DFT results

compound, case, theory, remark, result
interface between YSn3 and GaAs (001), -, r²SCAN with HSE06 band edges, this method failed its lab check, electron barrier 0.44 eV; hole barrier 0.79 eV
interface between Hf4CuSi4 and β-Ga2O3 (001), -, r²SCAN with HSE06 band edges, this method failed its lab check, electron barrier 0.04 eV; hole barrier 4.15 eV
BaF2 (111) on a hexagonal Co (0001) substrate, -, r²SCAN+rVV10, this method missed its lab check, static permittivity of the film along the normal 7.38
Hf5Ge3 (10-10) on a Ti2O3 (01-12) substrate, -, r²SCAN+rVV10, -, work of separation 2.68 J/m²; shortest distance across 2.05 Å; contact potential 0.93 eV
InGaSb2–amorphous Sr0.7Hf0.3O1.3 interface, -, dielectric-dependent PBE0, a learned potential made the glass; this method failed its lab check, calculated insulator gap 5.323 eV
SnS2 monolayer/PtTe, -, r²SCAN+rVV10 with HSE06 band edges, "this method failed a lab check: a barrier's change between two contacts, against spectra", electron barrier 0.258 eV; hole barrier 2.205 eV
R-3m PtCoO2(01-12) on Pmn21 AgCu2PS4(110), -, r²SCAN+rVV10, this method failed a lab check: work of separation, work of separation 0.73 J/m²
LaYO3 (100) on a LiAlSi (110) substrate, -, r²SCAN+rVV10, -, work of separation 1.74 J/m²; shortest distance across 1.85 Å; interface dipole -1.23 eV
RuAl2 (111) on a GaSb (110) substrate, -, r²SCAN+rVV10, -, work of separation 1.41 J/m²; shortest distance across 2.43 Å; interface dipole -0.26 eV
HfS2 (0001) on a Lu2SiO5 (20-1) substrate, -, r²SCAN+rVV10, -, work of separation 0.65 J/m²; shortest distance across 2.06 Å; interface dipole 0.70 eV
Zr2InN (0001) on a CaHBr (001) substrate, -, r²SCAN+rVV10, this method failed a lab check: work of separation, work of separation 0.65 J/m²
Cu3Al (001) on a ThTe (110) substrate, -, r²SCAN+rVV10, -, work of separation 2.10 J/m²; shortest distance across 2.65 Å; contact potential 2.15 eV
Hg0.125Mg0.875S0.5625Te0.4375/InAs on InAs(110), -, HSE06 + SOC, -, hole barrier from the first layer into the second -0.883 eV; calculated first layer's gap 2.156 eV; calculated second layer's gap 0.300 eV
interface between BeAu and GaN (0001), -, r²SCAN with HSE06 band edges, this method failed its lab check, electron barrier 0.86 eV; hole barrier 2.29 eV
ZrSe3 on PtTe2, -, r²SCAN+rVV10 with HSE06 band edges, "unreliable, as it has next to no gap; this method failed a lab check: barrier for holes", hole barrier from the lower sheet into the upper 1.080 eV
SrGa4O7 (100) on a MgF2 (101) substrate, -, r²SCAN+rVV10, -, work of separation 1.48 J/m²; shortest distance across 1.89 Å; interface dipole 0.61 eV
rhombohedral Al2O3 (01-12)/TiO2 (100) [P4_2/mnm] heterostructure, -, r²SCAN+rVV10 with HSE06 band edges, -, valence offset (film less substrate) -0.56 eV; conduction offset (film less substrate) 4.26 eV
DyCl3 (001)/YScO3 (001) heterostructure, -, r²SCAN+rVV10 with HSE06 band edges, 4f levels left out, valence offset (film less substrate) 0.37 eV; conduction offset (film less substrate) -1.15 eV
BaO2 (001)/hexagonal Si3N4 (10-10) heterostructure, -, r²SCAN+rVV10 with HSE06 band edges, -, valence offset (film less substrate) 0.04 eV; conduction offset (film less substrate) -1.90 eV
Imma Zn2SnO4(010) [spinel (110)] on Fm-3m CaSe(100), -, r²SCAN+rVV10 with HSE06 band edges, -, valence offset (film less substrate) -1.53 eV; conduction offset (film less substrate) -1.57 eV
SnO monolayer/Td-WTe2, -, r²SCAN+rVV10, -, unrelaxed work of separation 0.204 J/m²; spacing 3.728 Å; work function of the contact 4.697 eV; change of vacuum level on adding the sheet -0.022 eV
NbAs (101) on a BaZnO2 (10-10) substrate, -, r²SCAN+rVV10, -, shortest distance across 1.91 Å; interface dipole 2.40 eV
"Na interstitial at the Si(001)/SiO2 interface, dimer-containing model", 1.69×10¹⁴ per cm², HSE06 hybrid DFT, includes band bending; an idealized interface; this method failed its lab check, potential step from the dopant (rise of SiO2's bands against Si's) -1.51 eV
interface between Yb3Ge5 and 4H-SiC (0001), -, r²SCAN with HSE06 band edges, this method failed its lab check, electron barrier 1.26 eV; hole barrier 1.88 eV